At the PBEsol+DMFT level, PdFeOTe (P4/nmm) (at 4.5 GPa) shows a largest lasting moment of a d shell in the paramagnet of 2.950 μB and a largest instantaneous moment of a d shell of 3.121 μB.
At the DFT-HSE06 level, Sr4ZnIn (P4/mmm) (+1.2% uniaxial strain along [001]) shows a volume of 40 Å³ per atom.
According to WC, WVRh6 (P-6m2) has a computed band gap of 0.0 eV.
Experimentally, unstrained CdSe (zincblende, F-43m) has a band gap of 1.7 eV (300 K). According to DFT-HSE06, zinc-blende CdSe (+3% uniaxial strain along [110], other dimensions held) has a computed smallest direct gap of 1.352 eV, an energy relative to the unstrained cell of 6.026 meV/atom and a uniaxial stress, positive in tension of 2.213 GPa.
According to DFT-PBEsol, CGe2Pb3Si2 (Cm) has a formation energy of 0.5 eV per atom.
At the DFT-r2SCAN level, SrAlAuS3 (Cmcm) shows a hole mass (harmonic mean over directions) of 0.878 m_e.
According to DFT-HSE06, Cs4Bi3SbN4 (Cm) (remark: doubtful: it relaxed to a cell whose proportions differ from the given one's by over 8%) has a density of states within about 0.4 eV of the Fermi level of 0.574 states/eV per atom and an energy of mixing from CsBiN and CsSbN in the C2/m structure of -0.332 meV/atom.
At the GW (G₀W₀@PBE) level, In3BP4 (Pmm2) shows a computed smallest direct gap of 1.121 eV.
According to DFT-r2SCAN, ordered Mg0.25Cd0.25Zn0.5S (P-42m) (on the lattice of MgCdZn2Se4) has a computed band gap of 2.0 eV.
At the MACE-MPA-0 (machine-learned potential) level, Pt2Cl5F3 (Cm) shows a volume of 20 Å³ per atom.
According to DFT (LDA), CsO (Cmce) (+2.25% uniaxial strain along [010]) has an energy relative to the unstrained cell of 1.165 meV/atom and a uniaxial stress, positive in tension of 0.771 GPa.
According to DFT-r2SCAN, SrPbP (P4/nmm) (at 3 GPa) has a lattice constant a of 4.347 Å, a lattice constant c of 8.994 Å, a density of 6.366 g/cm³, a mean distance to the nearest neighbour of 2.677 Å, a shortest distance from Pb to its first shell of neighbours of 2.523 Å and a longest distance from Pb to its first shell of neighbours of 2.523 Å.
At the DFT-r2SCAN level, Cu2HgSiSTe2Se (Cm) shows a mean electron effective mass of 0.16 electron masses.
According to DFT-HSE06, MgLaCu2 (Fm-3m) has a volume of 21 Å³ per atom.
At the DFT (LDA) level, Y4Si2N (I4/mmm) shows a density of states within about 0.2 eV of the Fermi level of 0.759 states/eV per atom.
According to vdW-DF-cx, ordered Hf2AlSi0.5Ge1.5 (Cm) (remark: doubtful: it includes the strain energy of another functional's geometry) has an energy of mixing from Hf2AlSi2 and Hf2AlGe2 in the Immm structure of 3.411 meV/atom.
At the DFT (LDA) level, hexagonal GaP (-0.75% biaxial strain in the (10-10) plane) shows an energy relative to the unstrained cell of 1.389 meV/atom and a mean in-plane stress, positive in tension of -1.512 GPa.
At the HSE06+D3(BJ) level, ordered Ge0.5Si0.5C (P-6m2) (at 4.5 GPa) shows a computed band gap of 1.9 eV.
At the BLYP level, MgMo2O4 (Fd-3m) shows a density of states within about 0.4 eV of the Fermi level of 0.543 states/eV per atom.
At the DFT-PBEsol level, InAlO3 (R-3) (remark: without LO-TO splitting) shows a highest zone-center phonon frequency of 667 cm⁻¹.
According to DFT-r2SCAN, SrPtAl2 (R-3m) has a volume of 23 Å³ per atom.
According to SevenNet-0 (machine-learned potential), LuCuO2 (R-3m) has a volume of 15 Å³ per atom.
According to DFT-HSE06, CaMgSbH (P4/nmm) has a lowest optical phonon at the zone centre (negative if imaginary) of 88.32 cm⁻¹.
At the DFT-r2SCAN level, CaInVF6 (P312) (remark: without LO-TO splitting) shows a highest zone-center phonon frequency of 500 cm⁻¹.